Calculated properties

Q: What does r²SCAN+rVV10 give for (N2)(N2O4) (space group P42/mnm)?
A: The net moment is 0.00 μB per atom.

Q: What does DFT (r2SCAN) give for Ruddlesden–Popper Sr3Sn2O7 (space group Cmc21)?
A: The net moment is 0.00 μB per atom.

Task: estimate the r²SCAN+U result for CaMn3O4 (space group Pm-3m).
Answer: net moment 0.00 μB per atom

Q: What does DFT (r2SCAN) give for Th(OH)2F2 (space group P42/mbc)?
A: The net moment is 0.00 μB per atom.

Task: estimate the DFT-PBEsol result for Ta9Nb3In5C8 (space group Pmm2).
Answer: net moment 0.00 μB per atom

Task: estimate the DFT (r2SCAN) result for Mn2GaO6 (space group P42/mnm).
Answer: net moment 0.00 μB per atom

Task: estimate the DFT (r2SCAN) result for Hf3Nb2Sb3 (space group I4cm).
Answer: net moment 0.00 μB per atom

Q: What does DFT (r2SCAN) give for Ti2BC (space group P21/m)?
A: The net moment is 0.00 μB per atom.

Task: estimate the DFT (r2SCAN) result for NaNbN2 (space group R32).
Answer: net moment 0.00 μB per atom

Task: estimate the DFT (r2SCAN) result for Li12Al13O26 (space group R-3).
Answer: net moment 0.00 μB per atom

Task: estimate the DFT (r2SCAN) result for NaLiBa2B12Se2 (space group C2221).
Answer: net moment 0.00 μB per atom

Task: estimate the DFT (r2SCAN) result for LiLuO2 (space group I41/amd).
Answer: net moment 0.00 μB per atom

Task: estimate the r²SCAN+rVV10 result for TcCd7As16 (space group I222).
Answer: net moment 0.00 μB per atom

Q: What does DFT (r2SCAN) give for La6Pd16In7 (space group Fm-3m) (remark: the magnetic order is undecided)?
A: The net moment is 0.04 μB per atom.

Q: What does r²SCAN+U+rVV10 give for CaMg5Ni2O8 (space group I4/mmm)?
A: The net moment is 0.00 μB per atom.

Q: What does DFT (r2SCAN) give for ThPd5 (space group P6/mmm)?
A: The net moment is 0.00 μB per atom.

Task: estimate the DFT (r2SCAN) result for AgCu2TaSe4 (space group Pma2).
Answer: net moment 0.00 μB per atom

Task: estimate the r²SCAN+rVV10 result for LiNiSb (space group F-43m).
Answer: net moment 0.00 μB per atom

Q: What does MS2 give for PtCuBe4 (space group F-43m)?
A: The net moment is 0.00 μB per atom.

Q: What does DFT (r2SCAN) give for TbNi2Si2 (space group P4/nmm) (remark: 4f moments left out)?
A: The net moment is 0.00 μB per atom.

Task: estimate the DFT (r2SCAN) result for M'-TmTaO4 (remark: 4f moments left out).
Answer: net moment 0.00 μB per atom

Task: estimate the r²SCAN+rVV10 result for Sr8Sn8HF31 (space group P1).
Answer: net moment 0.00 μB per atom

Q: What does DFT (r2SCAN) give for TbNi2Ge2 (space group I4/mmm) (remark: 4f moments left out)?
A: The net moment is 0.00 μB per atom.

Q: What does DFT (r2SCAN) give for stannite-type Cu2HgSnSe4?
A: The net moment is 0.00 μB per atom.